clean TiN(100) surface, reaction Mo(C6H6)2 → C12H11Mo* + H* (by C-H scission, on the surface's metal atoms) at a full inhibitor layer of aniline (bound by aniline → C6H6N* + ½ H2; 4.5 per nm²), less one molecule per cell,, 1.78 nm² supercell, gas pressure 10 Pa; transition-state theory on optB88-vdW//r2SCAN+rVV10 (remark: not checked against measurements; a structure isn't fully relaxed; other bonds change too; with estimated vibrations); log10 of the probability of reaction per gas-surface collision at 250 °C -5.2
amorphous Si3N4 with 4.3 NH2 and 4.3 NH per nm², reaction Mo(PhEt)2 → Mo(PhEt)* + PhEt (Mo(PhEt)2 = bis(ethylbenzene)molybdenum) at a full inhibitor layer of butanal (bound by butanal → C4H8O*; 0.9 per nm²), 1.16 nm² cell, gas at 10 Pa; transition-state theory on HSE06-D3(BJ)//r2SCAN+rVV10 (remark: not checked against measurements; from a constrained structure, not a true saddle; its edge-sharing tetrahedra may be unusually reactive; one patch of a glass that a learned potential made; the slab has a lower form; with estimated vibrations); log10 of the probability of reaction per gas-surface collision at 250 °C -13.1
the gas-phase oxidative addition MoHCp(CO)2 + NH3 → MoH2(NH2)Cp(CO)2; transition-state theory with Eckart tunneling on ωB97M-V//ωB97X-D3(BJ) (remark: this method missed its lab check on rates; may be far slower at low pressure; the pair may be trapped as a complex); log₁₀ reaction probability per collision (100 °C, high-pressure limit) -8.7; log₁₀ reaction probability per collision (200 °C, high-pressure limit) -7.9; log₁₀ reaction probability per collision (300 °C, high-pressure limit) -7.3; log₁₀ reaction probability per collision (400 °C, high-pressure limit) -6.8
gas-phase reaction of Ru(CO)3 with CH4 giving the oxidative-addition product RuH(CH3)(CO)3; transition-state theory with Eckart tunneling on ωB97M-V//ωB97X-D3(BJ) (remark: this method missed its lab check on rates; part of the path wasn't followed, so the barrier may be higher; overstated, as the saddle lies below the reactants; may be far slower at low pressure); log₁₀ reaction probability per collision (100 °C, high-pressure limit) -3.7; log₁₀ reaction probability per collision (200 °C, high-pressure limit) -3.8; log₁₀ reaction probability per collision (300 °C, high-pressure limit) -3.8; log₁₀ reaction probability per collision (400 °C, high-pressure limit) -3.8
gas-phase abstraction Ru(cymene)(chd) + H → Ru(cyclo[CH2CHCHCHCHCH])(cymene) + H2, chd: 1,3-cyclohexadiene, cymene: p-cymene; transition-state theory with Eckart tunneling on ωB97M-V//ωB97X-D3(BJ) (remark: not checked against measurements); log₁₀ reaction probability per collision (100 °C, high-pressure limit) -4.3; log₁₀ reaction probability per collision (200 °C, high-pressure limit) -4.0; log₁₀ reaction probability per collision (300 °C, high-pressure limit) -3.7; log₁₀ reaction probability per collision (400 °C, high-pressure limit) -3.5
gas-phase protolysis Rh(acac)3 + HCl → Rh(acac)2Cl + Hacac, Hacac: acetylacetone (enol), acac: acetylacetonate; transition-state theory with Eckart tunneling on ωB97M-V//ωB97X-D3(BJ) (remark: this method missed its lab check on rates); log₁₀ reaction probability per collision (100 °C, high-pressure limit) -17.1; log₁₀ reaction probability per collision (200 °C, high-pressure limit) -14.3; log₁₀ reaction probability per collision (300 °C, high-pressure limit) -12.5; log₁₀ reaction probability per collision (400 °C, high-pressure limit) -11.2
bare Ru(0001) slab, reaction C4H10O3P* + H2O → BuPO3H2 + OH* at a full inhibitor layer of butylphosphonic acid (bound by BuPO3H2 → PC4H10O3* + ½ H2; 5.7 per nm²), 1.57 nm² supercell, gas pressure 10 Pa; transition-state theory on optB88-vdW//r2SCAN+rVV10 (remark: r2SCAN+rVV10 missed its lab check on layers' densities and losses; a higher saddle may lie on the way; a lower path may exist); log10 of the probability of reaction per gas-surface collision at 250 °C -16.1
a-Al2O3 (7.2 OH/nm²), reaction [C2H5O]* + Mo(NtBu)2(NMe2)2 → NMe2* + [C2H5O]Mo(NtBu)2(NMe2) (Mo(NtBu)2(NMe2)2 = bis(tert-butylimido)bis(dimethylamido)molybdenum) at a full inhibitor layer of ethanol (bound by EtOH + OH* → C2H5O* + H2O; 5.4 per nm²), 1.11 nm² supercell, gas pressure 10 Pa; transition-state theory on r2SCAN+rVV10 (remark: not checked against measurements; from a constrained structure, not a true saddle; one patch of a glass that a learned potential made; the constraint may raise the top; the products lie above the transition state; the slab has a lower form; with estimated vibrations); log10 of the probability of reaction per gas-surface collision at 250 °C -20.3
gas-phase reaction CH3CH2OH + cyclo[OSiH2OSiH2OSiH2] → CH3CH2OSiH2OSiH2OSiH2OH, second reactant: a molecular model of a siloxane ring of three Si; surface modeled: silica; transition-state theory with Eckart tunneling on ωB97M-V//ωB97X-D3(BJ) (remark: not checked against measurements); log₁₀ reaction probability per collision (100 °C, high-pressure limit) -16.7; log₁₀ reaction probability per collision (200 °C, high-pressure limit) -14.3; log₁₀ reaction probability per collision (300 °C, high-pressure limit) -12.7; log₁₀ reaction probability per collision (400 °C, high-pressure limit) -11.6
reaction ZrCl4(g) + SiHCl3(g) → Zr(SiCl3)Cl3(g) + HCl(g); transition-state theory with Eckart tunneling on ωB97M-V//ωB97X-D3(BJ) (remark: not checked against measurements); log₁₀ reaction probability per collision (100 °C, high-pressure limit) -32.5; log₁₀ reaction probability per collision (200 °C, high-pressure limit) -26.7; log₁₀ reaction probability per collision (300 °C, high-pressure limit) -22.9; log₁₀ reaction probability per collision (400 °C, high-pressure limit) -20.2
gas-phase abstraction Ru(EtCp)(dmpd) + OH → Ru(cyclo[C(CH2CH2)CHCHCHCH])(dmpd) + H2O, dmpd: 2,4-dimethylpentadienyl; transition-state theory with Eckart tunneling on ωB97M-V//ωB97X-D3(BJ) (remark: not checked against measurements; overstated, as the saddle lies below the reactants; the pair may be trapped as a complex); log₁₀ reaction probability per collision (100 °C, high-pressure limit) -2.6; log₁₀ reaction probability per collision (200 °C, high-pressure limit) -3.0; log₁₀ reaction probability per collision (300 °C, high-pressure limit) -3.2; log₁₀ reaction probability per collision (400 °C, high-pressure limit) -3.4
a-HfO2 (6.7 OH/nm²), reaction [C5H7O2]* + Hf(OtBu)4 → OtBu* + [C5H7O2]Hf(OtBu)3* (Hf(OtBu)4 = tetrakis(tert-butoxo)hafnium) at a full inhibitor layer of acetylacetone (enol) (bound by Hacac + OH* → C5H7O2* + H2O; 3.3 per nm²), 1.19 nm² supercell, gas pressure 10 Pa; transition-state theory on HSE06-D3(BJ)//r2SCAN+rVV10 (remark: not checked against measurements; a higher saddle may lie on the way; an unconfirmed saddle; one patch of a glass that a learned potential made; with estimated vibrations); log10 of the probability of reaction per gas-surface collision at 250 °C -37.6
bare W(110) slab, reaction [C2H3O2]* + WCl5 → Cl* + [C2H3O2]WCl4* at a full inhibitor layer of acetic acid (bound by AcOH → C2H3O2* + ½ H2; 7.4 per nm²), 1.48 nm² supercell, gas pressure 10 Pa; transition-state theory on optB88-vdW//r2SCAN+rVV10 (remark: not checked against measurements; from a constrained structure, not a true saddle; with estimated vibrations); log10 of the probability of reaction per gas-surface collision at 400 °C -28.1
bare Mo(110) slab, reaction MoOF4 → MoOF3* + F*, 1.12 nm² supercell, gas pressure 10 Pa; transition-state theory on r2SCAN+rVV10 (remark: this method missed its lab check on sticking probabilities; an upper limit; no saddle was found); log10 of the probability of reaction per gas-surface collision at 250 °C 0.0
bare C54-TiSi2(001), reaction MoOF4 → MoOF3* + F*, 1.57 nm² cell, gas at 10 Pa; transition-state theory on optB88-vdW//r2SCAN+rVV10 (remark: r2SCAN+rVV10 missed its lab check on sticking probabilities; a lower, reacted state exists; an upper limit; no saddle was found; the slab has a lower form); log10 of the probability of reaction per gas-surface collision at 250 °C 0.0
gas-phase formation of NbClF4 and BCl2F from NbF5 and BCl3 via ligand exchange; transition-state theory with Eckart tunneling on ωB97M-V//ωB97X-D3(BJ) (remark: not checked against measurements; overstated, as the saddle lies below the reactants); log₁₀ reaction probability per collision (100 °C, high-pressure limit) -4.5; log₁₀ reaction probability per collision (200 °C, high-pressure limit) -4.6; log₁₀ reaction probability per collision (300 °C, high-pressure limit) -4.6; log₁₀ reaction probability per collision (400 °C, high-pressure limit) -4.7
gas-phase protolysis MoOCl4 + (CH3)3CNH2 → MoO((CH3)3CNH)Cl3 + HCl; transition-state theory with Eckart tunneling on ωB97M-V//ωB97X-D3(BJ) (remark: this method missed its lab check on rates); log₁₀ reaction probability per collision (100 °C, high-pressure limit) -9.4; log₁₀ reaction probability per collision (200 °C, high-pressure limit) -8.8; log₁₀ reaction probability per collision (300 °C, high-pressure limit) -8.3; log₁₀ reaction probability per collision (400 °C, high-pressure limit) -7.9
amorphous WO3 with 4.1 OH/nm² (model of the native oxide on W), reaction O-H* + Ru(EtCp)2 → O-Ru(EtCp)* + EtCpH (Ru(EtCp)2 = bis(ethylcyclopentadienyl)ruthenium) at a full inhibitor layer of (dimethylamino)trimethylsilane (bound by SiMe3(NMe2) + H* → SiC3H9* + C2H7N; 2.7 per nm²), less one molecule per cell,, 1.46 nm² supercell, gas pressure 10 Pa; transition-state theory on r2SCAN+rVV10 (remark: not checked against measurements; no saddle was found; one patch of a glass that a learned potential made; the products lie above the transition state; with estimated vibrations); log10 of the probability of reaction per gas-surface collision at 250 °C -23.8
the gas-phase reaction HfCpCl3 + cyclo[OSiH2OSiH2] → Hf(OSiH2OSiH2Cl)CpCl2, second reactant: a molecular model of a siloxane ring of two Si; surface modeled: silica; transition-state theory with Eckart tunneling on ωB97M-V//ωB97X-D3(BJ) (remark: not checked against measurements; overstated, as the saddle lies below the reactants); log₁₀ reaction probability per collision (100 °C, high-pressure limit) -1.0; log₁₀ reaction probability per collision (200 °C, high-pressure limit) -2.1; log₁₀ reaction probability per collision (300 °C, high-pressure limit) -2.8; log₁₀ reaction probability per collision (400 °C, high-pressure limit) -3.3
a-TiO2 (4.1 OH/nm²), reaction [C4H9S]* + Hf(NMe2)4 → NMe2* + [C4H9S]Hf(NMe2)3 (Hf(NMe2)4 = tetrakis(dimethylamido)hafnium) at a full inhibitor layer of butanethiol (bound by BuSH + OH* → C4H9S* + H2O; 2.7 per nm²), 1.46 nm² supercell, gas pressure 10 Pa; transition-state theory on optB88-vdW//r2SCAN+rVV10 (remark: not checked against measurements; no saddle was found; one patch of a glass that a learned potential made; the products lie above the transition state; with estimated vibrations); log10 of the probability of reaction per gas-surface collision at 250 °C -3.0
bare WC(0001), ending in W, reaction MoCl5 → MoCl4* + Cl* at a full inhibitor layer of aniline (bound by aniline → C6H6N* + ½ H2; 3.4 per nm²), 0.88 nm² supercell, gas pressure 10 Pa; transition-state theory on r2SCAN+rVV10 (remark: not checked against measurements; each molecule is taken to wait as the bound ion; from a constrained structure, not a true saddle; the top may be a constrained point on the way into the layer; with estimated vibrations); log10 of the probability of reaction per gas-surface collision at 400 °C 0.0
methylated a-SiO2 slab modeling SiOCH, bearing 2.8 Si-CH3 groups and 1.4 OH groups per nm², reaction O-H* + Ti(NMe2)4 → O-Ti(NMe2)3* + HNMe2 (Ti(NMe2)4 = tetrakis(dimethylamido)titanium), 1.45 nm² supercell, gas pressure 10 Pa; transition-state theory on ωB97M-V//r2SCAN+rVV10 (remark: r2SCAN+rVV10 missed its lab check on sticking probabilities; an upper limit; no saddle was found; one patch of a glass that a learned potential made; the slab may have a lower form); log10 of the probability of reaction per gas-surface collision at 250 °C 0.0
the gas-phase protolysis RuCl4 + CH3OH → Ru(CH3O)Cl3 + HCl; transition-state theory with Eckart tunneling on ωB97M-V//ωB97X-D3(BJ) (remark: this method missed its lab check on rates; a ground state's spin is unsure); log₁₀ reaction probability per collision (100 °C, high-pressure limit) -6.9; log₁₀ reaction probability per collision (200 °C, high-pressure limit) -6.4; log₁₀ reaction probability per collision (300 °C, high-pressure limit) -6.0; log₁₀ reaction probability per collision (400 °C, high-pressure limit) -5.7
bare Co(0001) slab, reaction Ru(EtCp)2 → C14H17Ru* + H* (by C-H scission; Ru(EtCp)2 = bis(ethylcyclopentadienyl)ruthenium) at a full inhibitor layer of bis(dimethylamino)dimethylsilane (bound by SiMe2(NMe2)2 → SiC6H17N2* + ½ H2; 0.7 per nm²), 1.47 nm² supercell, gas pressure 10 Pa; transition-state theory on r2SCAN+rVV10 (remark: not checked against measurements; the inhibitors move aside, over an unknown barrier; with estimated vibrations); log10 of the probability of reaction per gas-surface collision at 250 °C 0.0
gas-phase reaction Al(CH3CH(CH3)O)(CH3)2 + Si(NH2)4 → Al(CH3CH(CH3)O)(CH3)(NH2) + Si(CH3)(NH2)3, second reactant: a molecular model of an amino group; surface modeled: silicon nitride; transition-state theory with Eckart tunneling on ωB97M-V//ωB97X-D3(BJ) (remark: not checked against measurements; the pair has a much lower bound form, so the molecule may stay on the site instead; another of the model's groups binds in the highest saddle, which may lie too low); log₁₀ reaction probability per collision (100 °C, high-pressure limit) -12.9; log₁₀ reaction probability per collision (200 °C, high-pressure limit) -11.9; log₁₀ reaction probability per collision (300 °C, high-pressure limit) -11.3; log₁₀ reaction probability per collision (400 °C, high-pressure limit) -10.8
the gas-phase ligand exchange SiHCl3 + TiCl4 → SiCl4 + TiHCl3; transition-state theory with Eckart tunneling on ωB97M-V//ωB97X-D3(BJ) (remark: not checked against measurements); log₁₀ reaction probability per collision (100 °C, high-pressure limit) -23.2; log₁₀ reaction probability per collision (200 °C, high-pressure limit) -19.4; log₁₀ reaction probability per collision (300 °C, high-pressure limit) -17.0; log₁₀ reaction probability per collision (400 °C, high-pressure limit) -15.3
the gas-phase silylation SiH2Cl2 + Si2H6 → SiH3SiH2Cl + SiH3Cl; transition-state theory with Eckart tunneling on ωB97M-V//ωB97X-D3(BJ) (remark: not checked against measurements); log₁₀ reaction probability per collision (100 °C, high-pressure limit) -37.4; log₁₀ reaction probability per collision (200 °C, high-pressure limit) -30.6; log₁₀ reaction probability per collision (300 °C, high-pressure limit) -26.1; log₁₀ reaction probability per collision (400 °C, high-pressure limit) -22.9
a-Ta2O5 (4.7 OH/nm²), reaction O-H* + Hf(NEtMe)4 → O-Hf(NEtMe)3* + HNEtMe (Hf(NEtMe)4 = tetrakis(ethylmethylamido)hafnium), 1.27 nm² supercell, gas pressure 10 Pa; transition-state theory on r2SCAN+rVV10 (remark: this method missed its lab check on sticking probabilities; an upper limit; no saddle was found; one patch of a glass that a learned potential made; the slab has a lower form); log10 of the probability of reaction per gas-surface collision at 250 °C 0.0
bare Ta(110) slab, reaction BuSH → SBu* + H* (by S-H scission; BuSH = butanethiol), 1.23 nm² supercell, gas pressure 10 Pa; transition-state theory on optB88-vdW//r2SCAN+rVV10 (remark: r2SCAN+rVV10 missed its lab check on sticking probabilities; an upper limit; no saddle was found); log10 of the probability of reaction per gas-surface collision at 250 °C 0.0
gas-phase reaction Al(CH3)3 + SiH(NH2)3 → AlH(CH3)2 + Si(CH3)(NH2)3, second reactant: a molecular model of a hydride on nitride; surface modeled: silicon nitride; transition-state theory with Eckart tunneling on ωB97M-V//ωB97X-D3(BJ) (remark: not checked against measurements; the pair has a much lower bound form, so the molecule may stay on the site instead; another of the model's groups binds in the highest saddle, which may lie too low); log₁₀ reaction probability per collision (100 °C, high-pressure limit) -12.8; log₁₀ reaction probability per collision (200 °C, high-pressure limit) -11.6; log₁₀ reaction probability per collision (300 °C, high-pressure limit) -10.7; log₁₀ reaction probability per collision (400 °C, high-pressure limit) -10.1
gas-phase reaction Hf(CH3O)(MeCp)2(CH3) + Si(NH2)4 → Hf(NHSi(NH2)3)(CH3O)(MeCp)2 + CH4, second reactant: a molecular model of an amino group; surface modeled: silicon nitride; transition-state theory with Eckart tunneling on ωB97M-V//ωB97X-D3(BJ) (remark: not checked against measurements); log₁₀ reaction probability per collision (100 °C, high-pressure limit) -17.2; log₁₀ reaction probability per collision (200 °C, high-pressure limit) -15.1; log₁₀ reaction probability per collision (300 °C, high-pressure limit) -13.7; log₁₀ reaction probability per collision (400 °C, high-pressure limit) -12.7
gas-phase silylation Ru(C2H5)Cp(CO)2 + Si2H6 → Ru(SiH3)Cp(CO)2 + SiH3CH2CH3; transition-state theory with Eckart tunneling on ωB97M-V//ωB97X-D3(BJ) (remark: not checked against measurements; part of the path wasn't followed, so the barrier may be higher); log₁₀ reaction probability per collision (100 °C, high-pressure limit) -30.0; log₁₀ reaction probability per collision (200 °C, high-pressure limit) -25.0; log₁₀ reaction probability per collision (300 °C, high-pressure limit) -21.7; log₁₀ reaction probability per collision (400 °C, high-pressure limit) -19.3